scandium trialuminide in Pm3̄m, no. 221, H atoms randomly occupying interstitial sites, 12.0 defects/100 lattice sites, MLIP-chosen starting site by DFT-PBEsol (remark: the interstitials may not be on their most stable site) -> minimum H–H nearest-neighbor distance 2.06 Å, shortest H–Sc distance 1.90 Å, shortest H–Al distance 1.80 Å, minimum Sc–Sc nearest-neighbor distance 3.94 Å, shortest Sc–Al distance 2.70 Å, minimum Al–Al nearest-neighbor distance 2.68 Å
aluminium in Fm3̄m, no. 225, H atoms randomly occupying interstitial sites, concentration of 2.9 per 100 host sites by DFT-PBEsol -> minimum H–H nearest-neighbor distance 2.70 Å, shortest H–Al distance 1.83 Å, minimum Al–Al nearest-neighbor distance 2.73 Å
dimolybdenum nitride in I4₁/amd, no. 141, H randomly substituted for N, c = 6.2/100 per lattice site, or 19% relative to N sites only by DFT-PBEsol (remark: the perfect host distorts too; even the perfect host changes shape in PBEsol, so it may not keep this structure) -> minimum H–H nearest-neighbor distance 2.79 Å, shortest H–N distance 2.86 Å, shortest H–Mo distance 1.95 Å, minimum N–N nearest-neighbor distance 2.75 Å, shortest N–Mo distance 2.05 Å, minimum Mo–Mo nearest-neighbor distance 2.66 Å
zirconium mononitride in Fm3̄m, no. 225, H randomly substituted for N, c = 2.9/100 per lattice site, or 6% relative to N sites only by DFT-PBEsol -> minimum H–H nearest-neighbor distance 3.21 Å, shortest H–N distance 3.19 Å, shortest H–Zr distance 2.23 Å, minimum N–N nearest-neighbor distance 3.19 Å, shortest N–Zr distance 2.21 Å, minimum Zr–Zr nearest-neighbor distance 3.13 Å
AlIr in Pm3̄m, no. 221, H atoms randomly occupying interstitial sites, concentration of 2.8 per 100 host sites by DFT-PBEsol -> minimum H–H nearest-neighbor distance 2.10 Å, shortest H–Al distance 2.08 Å, shortest H–Ir distance 1.67 Å, minimum Al–Al nearest-neighbor distance 2.90 Å, shortest Al–Ir distance 2.43 Å, minimum Ir–Ir nearest-neighbor distance 2.85 Å
tantalum monocarbide in Fm3̄m, no. 225, H randomly substituted for C, c = 5.8/100 per lattice site, or 12% relative to C sites only by DFT-PBEsol -> minimum H–H nearest-neighbor distance 2.84 Å, shortest H–C distance 2.98 Å, shortest H–Ta distance 2.02 Å, minimum C–C nearest-neighbor distance 3.09 Å, shortest C–Ta distance 2.13 Å, minimum Ta–Ta nearest-neighbor distance 3.03 Å
tantalum metal in Im3̄m, no. 229, H atoms randomly occupying interstitial sites, concentration of 12.0 per 100 host sites by DFT-PBEsol -> minimum H–H nearest-neighbor distance 2.30 Å, shortest H–Ta distance 1.88 Å, minimum Ta–Ta nearest-neighbor distance 2.74 Å
tantalum mononitride in Fm3̄m, no. 225, H randomly substituted for N, c = 2.9/100 per lattice site, or 6% relative to N sites only by DFT-PBEsol (remark: the perfect host distorts too) -> minimum H–H nearest-neighbor distance 3.01 Å, shortest H–N distance 2.96 Å, shortest H–Ta distance 2.00 Å, minimum N–N nearest-neighbor distance 2.75 Å, shortest N–Ta distance 2.12 Å, minimum Ta–Ta nearest-neighbor distance 2.77 Å
W in Im-3m, randomly placed interstitial H atoms, 6.0 per 100 lattice sites by DFT-PBEsol -> minimum H–H nearest-neighbor distance 2.86 Å, shortest H–W distance 1.81 Å, minimum W–W nearest-neighbor distance 2.64 Å